LiSbSe2 (I41/amd) by r²SCAN → lattice constant a 5.657 Å, lattice constant c 11.47 Å, density 5.189 g/cm³, mean distance to the nearest neighbour 2.829 Å, shortest distance from Se to its first shell of neighbours 2.829 Å, longest distance from Se to its first shell of neighbours 2.886 Å
MgZnO2 (Cm), -1% biaxial strain in the (001) plane by GGA-PBEsol → lattice constant a 16.70 Å, lattice constant b 3.235 Å, lattice constant c 5.220 Å, density 4.299 g/cm³, mean distance to the nearest neighbour 1.962 Å, shortest distance from O to its first shell of neighbours 1.953 Å
alpha-cristobalite-like CO2 (P41212), -1.2% biaxial strain in the (001) plane by GGA-PBEsol → lattice constant a 3.980 Å, lattice constant c 5.636 Å, density 3.274 g/cm³, mean distance to the nearest neighbour 1.376 Å, shortest distance from O to its first shell of neighbours 1.376 Å, longest distance from O to its first shell of neighbours 1.409 Å [measured: unstrained CO2 (dry ice, Pa-3): density = 1560 kg/m³, or 1.56 g/cm³]
MgO (Fm-3m), -1.5% biaxial strain in the (111) plane by GGA-PBEsol → lattice constant a 4.175 Å, density 3.679 g/cm³, mean distance to the nearest neighbour 2.088 Å, shortest distance from Mg to its first shell of neighbours 2.088 Å, longest distance from Mg to its first shell of neighbours 2.088 Å, strain normal to the (111) plane 0.537 % [measured: unstrained MgO (NaCl type, Fm-3m): a = 4.21 Å (273 K, regression of lattice parameter data, value at 0 C); unstrained MgO (magnesia, Fm-3m): density = 3.58 g/cm³]